The reaction [C2H2O2]H* + RuO4 → [C2H2O2]ORuO2(OH)* at a full inhibitor layer of acetic acid (bound by AcOH + NH2* → C2H3O2* + NH3; 4.3 per nm²) on non-crystalline Si3N4 with 4.3 surface NH2 and 4.3 surface NH per square nanometer (1.16 nm² cell) was studied in HSE06-D3(BJ)//r2SCAN+rVV10 (remark: not checked against measurements; its edge-sharing tetrahedra may be unusually reactive; one patch of a glass that a learned potential made; the slab has a lower form), where its reaction energy (from the separated reactants to the adsorbed products) equals -1.92 eV.

the reaction HCl* + O* → OH* + Cl* on Ru(0001) was studied in r2SCAN+rVV10//rev-vdW-DF2 (remark: not checked against measurements), where its reaction energy (each species adsorbed separately) equals -1.38 eV.

Within ωB97M-V//r2SCAN+rVV10, the reaction O-H* + ZrCl4 → O-ZrCl3* + HCl (first ligand exchange) on (0001)-oriented α-Al2O3 with a hydroxylated surface, 15.3 bridge-bonded OH per nm² (1.37 nm² cell) (remark: not checked against measurements; other bonds change too) is found to have a reaction energy (from the separated reactants to the separated products) of -1.86 eV, a reaction energy (from the separated reactants to the adsorbed products, before desorption) of -2.40 eV and a desorption energy of the gaseous product of 0.54 eV.

The reaction SiCl2* → SiCl* + Cl* (decomposition of an adsorbed fragment; the group's Cl moves to a surface Ge atom that is bonded to its site) bridging neighbouring atoms of two dimers in one row (Ge and Ge) on otherwise bare Si(001)-2×1 with a single-atomic-layer Ge termination (2.36 nm² cell) was studied in RPBE//r2SCAN+rVV10 (remark: not checked against measurements; the reference surface relaxed to a lower form), where its reaction energy equals 0.19 eV.

Within optB88-vdW//rev-vdW-DF2, cyclo[CCH2CH2CHCHCH2CH2CH]* + * → cyclo[CCH2CH2CHCHCHCH2CH]* + H* over Rh(211) (remark: not checked against measurements) is found to have a reaction energy (each species adsorbed separately) of -0.29 eV.

Within rev-vdW-DF2, the reaction AlH(CH3)2F* + RuF4* → Ru(CH3)F4* + AlH(CH3)F* on Al-terminated RuAl(100) (remark: this method puts whole depositions too far uphill) is found to have a reaction energy (each species adsorbed separately) of 0.28 eV.

The etch step (*O)3SiF + HF(g) + HF(g) → (*O)2SiF2 + *OH + HF(g) (HF breaking the Si-O back bond, with a second HF as the proton's relay) on amorphous SiO2 with a free OH density of 1.4 nm⁻² (at the Si that starts bonded to F at 1.58, O at 1.63, O at 1.63 and O at 1.65 Å, whose 1.65 Å bond breaks, 1.45 nm² cell) was studied in RPBE//r2SCAN+rVV10 (remark: not checked against measurements; one patch of a glass that a learned potential made; one site of one small amorphous model; other bonds change too; the surface is metastable, as it has a lower form), where its reaction energy (from the separated reactants to the separated products) equals -1.49 eV, its reaction energy (from the separated reactants to the adsorbed products, before desorption) equals -1.74 eV and its desorption energy of the gaseous product equals 0.25 eV.

the reaction SiF2I* → SiF2* + I* on Si-terminated tetragonal MoSi2(112) was studied in r2SCAN+rVV10//rev-vdW-DF2 (remark: not checked against measurements), where its reaction energy (each species adsorbed separately) equals -0.35 eV.

Within RPBE//rev-vdW-DF2, CH3O* → CH3* + O* on Co/Si-terminated CoSi(100) (remark: not checked against measurements) is found to have a reaction energy (each species adsorbed separately) of -0.24 eV.

Ti(C6H6)(NH3)(a) → Ti(NH3)(a) + C6H6(a), TiN(100), N/Ti termination was studied in rev-vdW-DF2 (remark: this method puts whole depositions too far uphill), where its reaction energy (each species adsorbed separately) equals 1.55 eV.

Within r2SCAN+rVV10//rev-vdW-DF2, the reaction AlHF* → AlF* + H* on Ir(111) (remark: this method puts whole depositions too far uphill; a bond is so stretched that an adsorbate may be little more than its pieces) is found to have a reaction energy (each species adsorbed separately) of 0.12 eV.

Within rev-vdW-DF2, CH dissociation (CH* → C* + H*) on Mo(110) with atomic oxygen preadsorbed at 10.7 nm⁻² (1.12 nm² cell) (remark: not checked against measurements; the layer rearranges into a lower form than its reference; the layer has a lower arrangement that the search missed) is found to have a reaction energy (each species adsorbed separately) of -0.10 eV.

The reaction [C4H12NSi]* + Mo(NtBu)2(NMe2)2 → NMe2* + [C4H12NSi]Mo(NtBu)2(NMe2)* (Mo(NtBu)2(NMe2)2 = bis(tert-butylimido)bis(dimethylamido)molybdenum) at a full inhibitor layer of bis(dimethylamino)dimethylsilane (bound by SiMe2(NMe2)2 → SiC4H12N* + C2H6N*; 1.3 per nm²) on clean W(110) (1.48 nm² cell) was studied in optB88-vdW//r2SCAN+rVV10 (remark: not checked against measurements), where its reaction energy (from the separated reactants to the adsorbed products) equals 0.20 eV.

The reaction N-GaMe2* + H → N-GaMe* + CH4 (ligand's removal by a hydrogen atom; following N-H* + GaMe3 → N-GaMe2* + CH4; the grafted Ga is bonded to one N and one NH2 of the surface) on NH2- and H-covered GaN(10-10), each outermost Ga bearing one NH2 and each outermost N one H (0.99 nm² cell) was studied in rev-vdW-DF2//r2SCAN+rVV10 (remark: not checked against measurements), where its reaction energy (from the separated reactants to the separated products) equals -1.78 eV, its reaction energy (from the separated reactants to the separated products, at the best site found) equals -1.83 eV, its reaction energy (from the separated reactants to the adsorbed products, before desorption) equals -1.89 eV and its desorption energy of the gaseous product equals 0.11 eV.

dissociation of adsorbed TiI4 into adsorbed TiI3 and an adsorbed I atom on Al-terminated γ-TiAl(110) was studied in rev-vdW-DF2 (remark: this method puts whole depositions too far uphill; an adsorbed state has a lower form, perhaps behind a barrier), where its reaction energy (each species adsorbed separately) equals -1.47 eV.

cyclo[CCHCHCHCH]* → CHCHCHCCH* on Cu(111) was studied in r2SCAN+rVV10//rev-vdW-DF2 (remark: not checked against measurements), where its reaction energy (each species adsorbed separately) equals 0.66 eV.

the dissociation of Ta(NH2)I2* into Ta(NH)I2* and H* on N-terminated ε-TaN(10-11) was studied in RPBE//rev-vdW-DF2 (remark: this method puts whole depositions too far uphill), where its reaction energy (each species adsorbed separately) equals -1.33 eV.

Within r2SCAN+rVV10//rev-vdW-DF2, CH2(ads) → CH(ads) + H(ads) on Si-terminated C54-phase TiSi2(111) (remark: not checked against measurements) is found to have a reaction energy (each species adsorbed separately) of -0.03 eV.

The reaction Ge2H6(g) → GeH3* + GeH3* (dissociative adsorption) at two bonded surface atoms (bare Si and bare Si) on otherwise H-covered Si(110) (1.25 nm² cell) was studied in rev-vdW-DF2//r2SCAN+rVV10 (remark: not checked against measurements; other bonds change too; the product isn't quite the equation's), where its reaction energy (from the separated reactants to the product) equals -1.09 eV.

Within rev-vdW-DF2, the reaction CH3O* → CH3* + O* on Si-terminated CoSi2(111) (remark: not checked against measurements) is found to have a reaction energy (each species adsorbed separately) of -0.32 eV.

Within optB88-vdW//rev-vdW-DF2, the reaction Mo((CH3)3CN)2(NH)* → Mo((CH3)3CN)2* + NH* on Mo/N-terminated β-Mo2N(001) (remark: this method puts whole depositions too far uphill; the program warned about an electronic state) is found to have a reaction energy (each species adsorbed separately) of -0.37 eV.

the reaction Ru(CH3C(O)CC(CH3)O)(acac)* → Ru(acac)* + CH3C(O)CC(CH3)O* on Ru/Si-terminated CsCl-type RuSi(110) (acac: acetylacetonate) was studied in RPBE//rev-vdW-DF2 (remark: this method puts whole depositions too far uphill), where its reaction energy (each species adsorbed separately) equals -1.29 eV.

The reaction Si-O + NH3 → Si-NH2 + H-O of one molecule with one Si-O bond in B/P co-doped amorphous silica (3 B and 2 P per 14 Si, Si28B6P4O75 supercell) (at one 1.61 Å bond picked as typical, with the attacked Si bonded to 4 O, and the leaving O to 2 Si at an angle of 150° to the bond) was studied in PBE0-D3(BJ) on r2SCAN+rVV10 geometries (remark: the same calculation in r2SCAN+rVV10 missed its lab check on reaction energies; the glass is a bond-switching model), where its reaction energy (from the free gas and the empty glass, negative if favourable) equals 0.90 eV.

the reaction SiH2CH3* → SiHCH3* + H* on Ni(111) was studied in RPBE//rev-vdW-DF2 (remark: not checked against measurements), where its reaction energy (each species adsorbed separately) equals -0.28 eV.

The reaction Si-O + H2 → Si-H + H-O of one molecule with one Si-O bond in HfSiO4 in the amorphous state (mean over 3 typical bonds) was studied in rev-vdW-DF2 on r2SCAN+rVV10 geometries (remark: the same calculation in r2SCAN+rVV10 missed its lab check on reaction energies; a learned potential made the glass; the search is unsure in glasses with a metal; at some sites the attacked bond doesn't fully break), where its reaction energy (from the free gas and the empty glass, negative if favourable) equals 1.45 eV.

the surface reaction N(CH3)2(a) → CH3NCH2(a) + H(a) on the Si termination of TiSi(210) (unit cell axes b < c < a) was studied in rev-vdW-DF2 (remark: not checked against measurements), where its reaction energy (each species adsorbed separately) equals 0.10 eV.

Al(CH3)Br2(a) → AlBr2(a) + CH3(a), Al3Sc(111), Al/Sc termination was studied in RPBE//rev-vdW-DF2 (remark: this method puts whole depositions too far uphill), where its reaction energy (each species adsorbed separately) equals 0.31 eV.

*AlHF2 → *AlF2 + *H on Al3Ta(110) (Al-terminated) was studied in optB88-vdW//rev-vdW-DF2 (remark: this method puts whole depositions too far uphill), where its reaction energy (each species adsorbed separately) equals 0.79 eV.

the reaction Al(CH3CH(CH2)CH3)2(Me-amd)* → Al(CH3CH(CH2)CH3)2* + Me-amd* on Al/Ni-terminated NiAl(110) (Me-amd: N,N'-dimethylacetamidinate) was studied in RPBE//rev-vdW-DF2 (remark: this method puts whole depositions too far uphill), where its reaction energy (each species adsorbed separately) equals -0.34 eV.

Within rev-vdW-DF2//r2SCAN+rVV10, the etch step (*NH)2(*O)SiF + HF(g) + H2O(g) → (*NH)(*O)SiF2 + *NH2 + H2O(g) (HF breaking the Si-N back bond, with H2O as the proton's relay) on Si2N2O (amorphous, surface groups per nm²: 1.7 NH2, 3.4 OH, 3.4 NH) (at the Si that starts bonded to F at 1.59, O at 1.64, N at 1.69 and N at 1.71 Å, whose 1.71 Å bond breaks, 1.18 nm² cell) (remark: not checked against measurements; its edge-sharing tetrahedra may be unusually reactive; one patch of a glass that a learned potential made; one site of one small amorphous model; the surface is metastable, as it has a lower form) is found to have a reaction energy (from the separated reactants to the separated products) of -1.15 eV, a reaction energy (from the separated reactants to the adsorbed products, before desorption) of -1.66 eV and a desorption energy of the gaseous product of 0.52 eV.

The reaction O-H* + Ru(tmm)(CO)3 → O-Ru(CO)3(tmm·H)* (Ru(tmm)(CO)3 = tricarbonyl(trimethylenemethane)ruthenium) at a full inhibitor layer of acetylacetone (enol) (bound by Hacac + OH* → C5H7O2* + H2O; 2.8 per nm²) on native copper oxide modeled as Cu2O(100) with 5.6 bridging OH nm⁻² (1.43 nm² cell) was studied in HSE06-D3(BJ)//r2SCAN+rVV10 (remark: not checked against measurements), where its reaction energy (from the separated reactants to the adsorbed products) equals 2.25 eV.

the reaction AlH(N(CH3)2)2* → Al(N(CH3)2)2* + H* on Al-terminated Al3Ti(110) was studied in rev-vdW-DF2 (remark: this method puts whole depositions too far uphill), where its reaction energy (each species adsorbed separately) equals 0.11 eV.